Simulation summary

Cs4SSe (space group R-3m), neutral Cs vacancy (10-fold site), 24-atom cell, from the pure elements
functional: vdW-DF-cx
remark: doubtful: it includes the strain energy of another functional's geometry
E_f: 2.7 eV

NbO10SbTa2 (space group Cm, No. 8), neutral O interstitial (O_i), 28-atom cell
functional: DFT (PBEsol)
largest host-atom relaxation distance: 0.659 Å

Co3FeNi (space group R3m, No. 160), Mn atom occupying a Fe lattice site (Mn_Fe), 1 in 7
functional: DFT (PBEsol)
remark: doubtful
density of states N(E) averaged over approximately E_F ± 0.4 eV: 1.220 states/eV per atom
spin polarization near E_F: -40.82 %
total magnetic moment per cell: 47.07 μ_B
maximum local spin moment: 2.569 μ_B

Sn3Si2 (space group Cm), Al substituting for Si (next to 1 Si and 3 Sn), 1 in 12
functional: DFT (PBEsol)
density of states N(E) averaged over approximately E_F ± 0.4 eV: 0.153 states/eV per atom

Mg3Zn2In (space group P4/mmm)
functional: r2SCAN meta-GGA
ΔE_f: -0.1 eV atom⁻¹

Al5Ni(10-10) (space group P-3m1, No. 164), 9.8 Å film
functional: HSE06 hybrid DFT
density of states N(E) averaged over approximately E_F ± 0.2 eV: 0.342 states/eV per atom

CdNi6O14Zn (space group R3, No. 146)
functional: r2SCAN meta-GGA
remark: doubtful
hole conductivity effective mass (directional harmonic mean): 7.294 m_e

AlCTaTi (space group P-6m2, No. 187), B atom occupying a C lattice site (B_C), 1 in 8
functional: r2SCAN meta-GGA
density of states N(E) averaged over approximately E_F ± 0.4 eV: 0.310 states/eV per atom

Ca3CuIn3Si2(10-10) (space group P-62m, No. 189), 6.2 Å film
functional: HSE06 hybrid DFT
density of states N(E) averaged over approximately E_F ± 0.2 eV: 0.613 states/eV per atom

Hf3S10Ti2 (space group C2/m, No. 12), sheet, 1 layer
functional: rVV10
ΔE_f: -1.5 eV atom⁻¹

Ni2Ti13(0 1 0) (space group P-1, No. 2), 12.8 Å film
functional: DFT (PBEsol)
calculated E_g: 0.0 eV

InSnBi (space group I4mm), (100) surface, 7.2 Å film
functional: SOGGA
remark: doubtful: it includes the strain energy of another functional's geometry
surface energy σ: 0.5 J/m^2